Computed values

With r2SCAN+U, we obtain for a V_O⁰ center in tetragonal KCoO₂ (space group P4/nmm) (O-rich growth conditions) a ΔEf of 3.31 eV.
Calculations on a V_O⁰ center in monoclinic Ba₂FeCrO₈ (space group P2₁/m) (O-rich growth conditions) with r2SCAN+U yield a ΔEf of 1.05 eV.
Calculations on a neutral O vacancy in LiCuO2 (space group C2/m) (O-rich) with r2SCAN meta-GGA yield a ΔEf of 2.01 eV.
With DFT (PBEsol), we obtain for a V_N⁰ center in orthorhombic AcNi₂Th₂N₅ (space group Immm) (N-rich growth conditions) a ΔEf of 0.49 eV.
Calculations on a neutral Ti vacancy in TiPt8 (space group I4/mmm) (Ti-rich) with r2SCAN meta-GGA yield a ΔEf of 4.88 eV.
With r2SCAN+rVV10, we obtain for a V_Cd⁰ center in tetragonal CdBeSiSe₄ (space group I4̄) (Cd-rich growth conditions) a ΔEf of 2.18 eV.
Calculations on a V_O⁰ center in rhombohedral BaTa₂O₃(AsO₄)₂ (space group R32) (O-rich growth conditions) with DFT (PBEsol) yield a ΔEf of 1.78 eV.
With r2SCAN+U, we obtain for a V_O⁰ center in trigonal Bi₂MnO₆ (space group P312) (O-rich growth conditions) a ΔEf of 1.84 eV.